- Cl-modified H-Si(111) (originally one H on each top Si, 7.8 Cl/nm² in place of H), recoil ejection of Cl from the surface, T = 0 K, cell area A = 1.15 nm², outward recoil ⊥ surface, outermost Cl bound to 1 surface Si: PBEsol on r2SCAN geometries (remark: the same calculation in r2SCAN missed its lab check on differences between elements' cohesive energies) vertical dissociation energy for removing a neutral chlorine atom at fixed geometry 4.29 eV